Simulation summary

HSE06 hybrid DFT predicts that Ba2Cu2SO3 [Fmmm] has a calculated Eg of 0.00 eV. DFT (PBEsol) gives Sc2Ag3 [#139] a bulk elastic modulus of 98 GPa.